GGA-PBEsol run on YScAs (space group P4/nmm), (100) surface, 12.2 Å film finished: E_surf = 1.33 J/m2
BEEF-vdW run on In5GaSe4S2 (space group P3m1), substitutional Cl on the S site (site 2 of 2), 1/6 substitution (remark: doubtful) finished: net spin magnetization integrated over the cell = 0.374 Bohr magnetons, maximum spin magnetic moment on a single atom = 0.027 Bohr magnetons
r2SCAN+rVV10 run on Y2NiF8 (space group C2/m), (110) surface, 5.5 Å thick finished: maximum spin magnetic moment on a single atom = 1.746 Bohr magnetons
vdW-DF2 run on MgAuZn2 (space group I4/mmm), (100) surface, 10.1 Å thick finished: vacuum work function = 3.81 eV
GGA-PBEsol run on Rh6CuAg7 (space group Amm2) finished: average volume per atom = 14.9 Å³/atom
GGA-PBEsol run on Ga4As2PBi (space group P-42m) finished: E_form = -0.18 eV/atom
r²SCAN run on Mg2Pd3Sn2 (space group R3m), substitutional Li on the Pd site (site 2 of 3), 1/12 substitution finished: a-axis lattice constant = 4.530 Å, lattice parameter c = 21.84 Å, average bond length at the dopant site (11 nearest neighbors) = 2.886 Å, change in cell volume per atom = 0.464 %
r²SCAN run on La2Al2Ge (space group Cmcm), (100) surface, 8.2 Å thick (remark: doubtful: the cells may differ in a second way, such as a distortion that only some of them made, so their differences needn't come from the stated change) finished: density of states N(E) averaged over approximately EF ± 0.2 eV = 0.493 states/eV per atom
LDA run on Zr3Ti2Pt3 (space group P63/mcm) finished: density of states N(E) averaged over approximately EF ± 0.4 eV = 1.097 states/eV per atom
GGA-PBEsol run on CeNi9Si2 (space group I41/amd), neutral Si-on-Ni antisite (10-fold site), 24-atom cell, from the pure elements finished: E_form = -0.78 eV
r²SCAN run on Pt2Ag (space group P21/m), (100) surface, 8.1 Å thick finished: E_surf = 1.43 J/m2
HSE run on Ca2RhIn3 (space group P63/mmc), (10-10) surface, 5.1 Å thick finished: density of states N(E) averaged over approximately EF ± 0.2 eV = 0.766 states/eV per atom
PET-OMat-S (machine-learned potential) run on CrCo5As (space group P4/mmm), neutral antisite Cr on the As sublattice, 28-atom supercell, elemental reference states finished: E_form = 2.17 eV
HSE run on Na2InGaSe4 (space group I-4) finished: average volume per atom = 28.8 Å³/atom
GGA-PBEsol run on Zn4SiGe3O12 (space group R3) finished: hole effective mass (harmonic mean over directions) = 2.374 m0, isotropic shear modulus μ (Hill approximation) = 113.3 GPa, isotropic Young's modulus in the Voigt–Reuss–Hill (VRH) scheme = 289.7 GPa, highest Γ-point phonon frequency of the simulation cell = 746.2 cm^-1, ΔE_mix vs. R3c ZnGeO3 and R3c ZnSiO3 = 5.784 meV atom⁻¹, isotropic Poisson ratio (VRH) = 0.279
HSE run on Pd2ZnIn2 (space group P4/mbm), (100) surface, 10.3 Å thick finished: vacuum work function = 4.42 eV
GGA-PBEsol run on GaAl2PSb2 (space group Imm2), (100) surface, 10.5 Å thick finished: theoretical electronic band gap = 0.63 eV
HISS run on SnPtGe (space group F-43m), (110) surface, 11.0 Å film (remark: doubtful: it includes the strain energy of another functional's geometry) finished: E_surf = 0.78 J/m2
GGA-PBEsol run on Cd3Zn2Se2Te3 (space group Imm2), (010) surface, 8.7 Å film finished: E_surf = 0.29 J/m2
HISS run on CuV2O6 (space group P-1), (110) surface, 12.8 Å film finished: E_vac − E_CBM = 5.79 eV
Hartree-Fock run on Mg3HgTe4 (space group P-43m) finished: theoretical largest Eg near the Fermi energy = 7.436 eV, theoretical energy separation between the highest filled and lowest empty states = 7.436 eV
rev-vdW-DF2+U run on Rb4K2Fe2O5 (space group Cm) finished: maximum spin magnetic moment on a single atom = 3.666 Bohr magnetons
r²SCAN run on YPt5Al2 (space group I4/mmm), (100) surface, 10.2 Å thick finished: E_surf = 1.83 J/m2
HSE run on thortveitite-type Ca2As2O7 (space group C2/m) finished: theoretical minimum direct band gap = 5.760 eV